First-principles data

According to ωB97M-V//ωB97X-D3(BJ), the gas-phase dissociation Ru(OMe)⁺ → Ru + OCH3⁺ (rearranged) (remark: not checked against measurements; an atom's spin-orbit lowering may be too small) has a ΔE of dissociation at 0 K of 2.75 eV.
According to DFT (r2SCAN), an O atom (bonded to 2 In and 1 Zn; 2.92 Å from the defect) at an O vacancy (charge 0; the missing O was bonded to 2 In, 1 Ga and 1 Zn; nearest metals Zn at 1.8 Å, Ga at 1.9 Å, In at 2.6 Å, In at 2.6 Å and Ga at 3.3 Å) in amorphous InGaZnO4 of low density (4.75 g/cm³) (remark: not checked against measurements; a learned potential made the glass; with the core hole its sign may differ) has an initial-state O 1s binding energy relative to the average for oxygen in the defect-free film of -0.52 eV and an initial-state contribution to the O 1s binding energy shift, referenced to the same atom with no defect present of 0.06 eV.
According to PBEsol (partly with r2SCAN force constants) + T-matrix, Sb on Si's site in beta-Si3N4 (P63/m) (charge +1) (remark: not checked against measurements; the defect's scattering is probably a little low; a weak resonance can come from the cell's size; this method makes the pure crystal's conductivity far too high) has a phonon frequency at the scattering resonance of 4.1 THz.
At the DFT (r2SCAN) level, a vacancy of Ti next to interstitial H in anatase TiO2 (I41/amd) (charge -3, atom: O with 1 H at 0.99 Å and 2 Ti at 1.97 Å, 1.0 Å from the defect) shows a ground-state Bader charge of O of -1.27 e and a Bader charge difference Δq of O (defective minus pristine crystal) of -0.11 e.
According to harmonic transition-state theory on optB88-vdW//rev-vdW-DF2, the reaction AlH(CH3)F* → AlH(CH3)* + F* on Al-terminated Al3Ta(110) (remark: the same calculation in rev-vdW-DF2 missed its lab check on barriers) has a log10 of the rate constant of the forward reaction in s⁻¹ at 200 °C of 6.6, a log10 of the rate constant of the forward reaction in s⁻¹ at 300 °C of 7.9, a log10 of the rate constant of the forward reaction in s⁻¹ at 400 °C of 8.8, a log10 of the reverse reaction rate per site in s⁻¹ at unit coverages and 300 °C of 13.1 and a reactive sticking coefficient at 300 °C (log10) of 0.0.
According to PBEsol on r2SCAN geometries, Au_Ta in a-Ta4N5 (avg. over sites) (remark: not checked against measurements; a learned potential made the glass; some hops differ from the host atom's; only 1 site gave a value; sites were chosen for an easy hop of the host's atom) has an activation energy offset from tantalum self-diffusion by vacancy hopping (migration energy difference minus vacancy binding energy) of 0.83 eV.
According to HISS, O-vacancy defect near the interface of an amorphous Al2O3 film on amorphous InGa3Zn2O8 (5.2 Å into the a-Al2O3 from interface 1) (remark: one site in one model; shallow levels aren't counted; a lower structure may be missing) has a Fermi-level-independent charge state in the band gap of amorphous InGa3Zn2O8 of 2 e.
At the optB88-vdW//rev-vdW-DF2 level, Hf(NH)I2 adsorbed on the Hf/N-terminated HfN(100) surface (remark: the same calculation in rev-vdW-DF2 missed its lab check; the program warned about an electronic state) shows an E_f (vs. Hf(s), HI(g), NH3(g), H2(g)) of -6.28 eV.
At the optB88-vdW//rev-vdW-DF2 level, the reaction Rh(acac)3* → Rh(acac)2* + acac* on Si-terminated MnP-type RhSi(011) (axes b < a < c) (acac: acetylacetonate) (remark: this method puts whole depositions too far uphill) shows a ΔrE for separately adsorbed species of -3.25 eV.
According to DFT (r2SCAN), an unsupported (100) film with a thickness of 1.02 nm, made of scandium trialuminide (Pm-3m) (5 atomic layers, Al-terminated on both sides, ordered O adlayer of 6 atoms/nm² on the top surface) has a z(O) − z(highest film atom) of 1.05 Å and a d_min(O_ads–Al) of 1.76 Å.
At the r2SCAN+rVV10 level, monoclinic (P21/c) ZrO2 with Mg on 6.25% of the cation sites and compensating vacancies on 3.12% of the O sites (clamped to the polar phase's (001) plane at +2% biaxial strain, in its own lowest orientation, one quasi-random Zr30Mg2O62 cell) shows an effective coordination number of magnesium of 5.7, a mean bond distance of Mg to its bonded neighbours of 2.115 Å, an effective coordination number of zirconium of 6.5, a mean bond distance of Zr to its bonded neighbours of 2.135 Å, an effective coordination number of oxygen of 3.4 and a mean bond distance of O to its bonded neighbours of 2.136 Å.
At the DFT (r2SCAN) level, a Zn atom (bonded to 4 O; 3.21 Å from the defect) at an O vacancy holding two H (charge +2; as one H on metal and a hydroxyl; the missing O was bonded to 2 In and 1 Ga; nearest metals Ga at 1.7 Å, In at 2.1 Å, Zn at 3.2 Å, In at 3.3 Å and Zn at 3.4 Å) in a-InGaZnO (In:Ga:Zn = 5:1:6) (remark: such values missed their lab check; a learned potential made the glass) shows an electric quadrupole interaction constant C_Q(⁶⁷Zn) of -19.9 MHz and a quadrupole asymmetry parameter η of 0.52.
At the RPBE-D3//r2SCAN+rVV10 level, Sn(NMe2)4 adsorbed on Si0.5Ge0.5(100), with OH on each dimer's Si and H on its Ge, on alternate sides of the row (coverage 0.82 per nm², reacted: SnC8H26N4 (with H2 from the surface, on Ge)) (remark: not checked against measurements; one random arrangement of the alloy; other products may be lower) shows an energy change on reactive adsorption of the gas-phase molecule (negative if exothermic) of -2.13 eV.
According to harmonic transition-state theory on RPBE//rev-vdW-DF2, SiFI* → SiF* + I* on the Si-terminated tetragonal MoSi2(112) surface has a log10 of the rate constant of the forward reaction in s⁻¹ at 200 °C of 11.5, a log10 of the rate constant of the forward reaction in s⁻¹ at 300 °C of 11.6 and a log10 of the rate constant of the forward reaction in s⁻¹ at 400 °C of 11.7.
According to DFT-PBEsol, wurtzite AlN with Sc on 33.3% of the cation sites ((0001) film at -2% biaxial strain, one quasi-random Al32Sc16N48 cell) (remark: the same calculation in r2SCAN+rVV10 missed its lab check) has an ordinary component of the high-frequency dielectric tensor, E ⊥ c of 5.38 and an ε∞ parallel to c of 5.64.
At the rev-vdW-DF2 level, the band of the rock of CH3 bonded to C (mixed with the rock of CH2 bonded to C and N; the 3rd highest in wavenumber of 3 such; one mode per cell) at the reacting site after the step O-H* + Hf(NEtMe)4 → O-Hf(NEtMe)3* + HNEtMe on fully passivated Ge(100)-2×1 with one OH on each dimer atom along one side of the row and one H on each along the other (cell covering 1.3 square nanometres) (remark: not checked against measurements; the product may have lower forms) shows an absolute IR intensity A per cell (E-field perpendicular to the surface) of 0.1 km/mol.
According to hybrid DFT (HSE06), a pair made of a H interstitial defect and a C substitutional on O in baddeleyite (zirconium dioxide) (charge 0, spin 1/2, on the O site with 3 Zr at a mean 2.09 Å, about C1 symmetry, nucleus: Zr with 6 O at 2.04 to 2.29 Å and 1 C at 2.33 Å, 2.33 Å from the atom with the most spin) (remark: this charge is never the stable one) has an e²qQ/h (⁹¹Zr) of -23.6 MHz, a η of 0.43, a spin density integrated over the atom's Voronoi cell of 0.046 electrons, a s contribution to the site's PAW-sphere spin magnetisation of 0.008 electrons, a spin-up minus spin-down p occupation in the atom's PAW sphere of 0.003 electrons and an integrated d spin density inside the atomic PAW sphere of 0.027 electrons.
At the DFT (r2SCAN) level, an O atom (bonded to 3 Ga and 1 Zn; to 2 Ga and 1 Zn without the defect; 3.88 Å from the defect) at an O vacancy holding one H (charge -1; as H on metal; the missing O was bonded to 1 In and 2 Ga; nearest metals Ga at 1.6 Å, Ga at 2.2 Å, In at 2.5 Å, Ga at 2.7 Å and Ga at 3.5 Å) in a-InGaZnO (In:Ga:Zn = 2:3:1) (remark: not checked against measurements; a learned potential made the glass; it may ionize in a larger cell; metals trap two of the electrons, and in HSE06 such forms are almost never as stable as charge +1; without the cell's charged background, about 0.2 eV higher per unit of positive charge; with the core hole its sign may differ) shows an initial-state O 1s binding energy relative to the average for oxygen in the defect-free film of 0.14 eV and an initial-state contribution to the O 1s binding energy shift, referenced to the same atom with no defect present of 0.36 eV.
At the r2SCAN+rVV10 level, Ce-doped tetragonal HfO2 (P42/nmc) with 12.5% of the cation sites substituted (Hf28Ce4O64 SQS supercell, one configuration, matched to the polar phase's (111) plane at -2% biaxial strain, own lowest-energy orientation) (remark: the tetragonal cell is distorted, and is tetragonal only on average) shows an effective coordination number of cerium of 7.0, a mean bond distance of Ce to its bonded neighbours of 2.281 Å, an effective coordination number of hafnium of 6.3, a mean bond distance of Hf to its bonded neighbours of 2.126 Å, an effective coordination number of oxygen of 3.2 and a mean bond distance of O to its bonded neighbours of 2.141 Å.
At the r2SCAN-D4//ωB97X-D3(BJ) level, gaseous V(NMe2)2 (name: bis(dimethylamido)vanadium) (remark: not checked against measurements) shows a vertical ionization energy of 6.32 eV, an adiabatic ionisation potential (AIP) of 5.80 eV and a vertical electron affinity of 0.03 eV.
According to PBEsol + Boltzmann transport with a constant mean free path, Tl (Fm-3m) (r2SCAN structure) (remark: the same calculation in r2SCAN missed its lab check; the lattice has imaginary phonons at 295 K in one or more functionals) has a Hall carrier concentration nH at 295 K (from the magnitude of the mean RH) of 6.67 ×10²² cm⁻³ and a Hall mobility μH at 295 K per nanometer of mean free path of 1.16 cm²/(V s).
According to r2SCAN+rVV10//rev-vdW-DF2, the AlH/Rh(111) adsorption system (remark: the same calculation in rev-vdW-DF2 missed its lab check; the slab's lower magnetic state isn't used) has a ΔE_form with Al(s) and H2(g) as reference states of -1.49 eV.
According to DFT (r2SCAN), a H interstitial defect in wurtzite beryllia (P6_3mc) (charge state +1) has a distance between H and its nearest O neighbour of 0.96 Å, a distance between H and its nearest Be neighbour of 1.78 Å, an interatomic distance r between H and its 2nd–4th closest Be atoms of 2.13 Å and an interatomic distance r between H and its 2nd–4th closest O atoms of 2.15 Å.
At the DFT-PBEsol level, Y5Ir3 intermetallic (P6_3/mcm) (DFT-r2SCAN optimised crystal structure) (remark: the structure isn't fully relaxed) shows a ρ₀λ product along a (constant mean free path approximation) of 33.8 ×10⁻¹⁶ Ω m², a (ρ₀λ)_c, constant mean free path of 24.8 ×10⁻¹⁶ Ω m² and a ρ·λ (constant-MFP model, with ρ taken as 3/Tr σ) of 30.1 ×10⁻¹⁶ Ω m².
According to r2SCAN+rVV10 on rescaled rev-vdW-DF2 geometries, Mo(110) with one top-layer Mo atom replaced by Ir (remark: the same calculation in rev-vdW-DF2 missed its lab check on pure metals) has a formation energy of substitutional Ir on the Mo site (referenced to the elemental solids) of -0.59 eV and an E_seg (vs. equivalent site 4.4 Å deep, negative when this site is preferred) of -0.89 eV.
According to optB88-vdW on rev-vdW-DF2 geometries, an ordered monolayer of the thiol C6H6S (R-SH → RS* + ½ H2, R = phenyl) on bare Cu(111) substrate (5.21 molecules/nm², 2 per cell) (remark: not checked against measurements; noisy by about 0.05 eV) has a work function Φ of the uncoated substrate of 5.08 eV.
At the ωB97X-D3(BJ) level, gaseous CFBr2 (name: dibromofluoromethyl radical) shows a vibrational zero-point energy of 0.212 eV.
According to PBEsol ΔSCF on r2SCAN+rVV10 geometries, a Cl atom (in Cl3Hf; bonded to Hf; one of 3 alike) of the adsorbed product of the step O-H* + HfCl4 → O-HfCl3* + HCl on 4H-SiC(0001), with one OH on each top Si atom (coverage 1.02 per nm²) (remark: its lab check passed, but had no case like this; an idealized termination; the product may have lower forms) has a Cl 2p3/2 core ionization energy (relative to the vacuum level of the surface with no adsorbate, calibrated using one experimental peak) of 203.30 eV.
According to hybrid DFT (HSE06), Ti_Mo–V_S complex in free-standing monolayer 2H-MoS2 (remark: not checked against measurements) has a binding energy (energy released on pairing) for neutral defects of 0.57 eV.
At the PBEsol on r2SCAN geometries level, the recoil ejection of SiF2 from the surface of Si(100)-(2×1), with one H on each dimer atom, then modified (added HF: 1.7 per nm²) (kick along the outward normal to the group SiF2 as a whole, which has 2 Si-Si bonds to the surface and whose Si lies 1.38 Å below the highest atom, 1.18 nm² cell at 0 K) (remark: the same calculation in r2SCAN missed its lab check on differences between elements' cohesive energies) shows a single-point removal energy of neutral SiF2 with no geometry optimization of 3.50 eV.
At the LC-ωPBE-D3(BJ)/SMD//B3LYP-D4 level, acidic Si–C hydrolysis (cluster: SiF3-CH3, model for: low-k SiCOH, etchant: aq. H3O⁺) (with 3 extra explicit water molecules and 1 M etchant, via an associative route) (remark: this method missed its lab check; probably too high, as the hydronium must stay beside the bond) shows a Gibbs energy of the fourth transition state relative to the separated reactants (Si-O forms, Si-C breaks and 3 H transfers, 25 °C) of 182.0 kJ/mol and a Gibbs energy ΔG of the post-reactive complex relative to the reactants at infinite separation (25 °C) of -23.5 kJ mol⁻¹.
According to TASK on r2SCAN geometries, Si (Fd-3m) with Sn on 0.463% of the Si sites (2.3×10²⁰ cm⁻³) (periodic array of neutral dopants, at the undoped r2SCAN lattice, no spin-orbit coupling) (remark: not checked against measurements) has a number of itinerant carriers in the host bands per dopant of 0.00.